DFT results

compound  symmetry  method  remark  result
Rh4IrPt7  P-3m1, no. 164  r2SCAN meta-GGA  metallic, and in good metals electrons carry most of the heat  B/G ratio 2.86; longitudinal speed of sound 4.74 km s⁻¹; speed of sound (transverse waves) 2.31 km s⁻¹; mean sound speed 2.60 km s⁻¹; θD 316 K; κ_min 0.87 W m-1 K-1
TiNi2Si2  I4/mmm  r2SCAN meta-GGA  -  NN Ni–Si separation 2.24 Å; NN Ti–Si separation 2.78 Å
YbZn2  Imma  r2SCAN meta-GGA  -  unscreened plasma frequency 3.93 eV; Fermi velocity vF (rms) 3.71 ×10⁵ m/s; product of resistivity and mean free path 12.6 ×10⁻¹⁶ Ω m²; lowest plasma frequency ωp 3.43 eV; largest principal plasma frequency 4.49 eV; resistivity–mean free path product along the best axis 10.1 ×10⁻¹⁶ Ω m²
HfWAl6  P4/mmm  r2SCAN meta-GGA  -  volume-normalised absorption cross-section of a small spherical particle in water over 400–700 nm 7.4 μm²/μm³; volume-normalised absorption cross-section of a small spherical particle in water over 700–1350 nm 2.8 μm²/μm³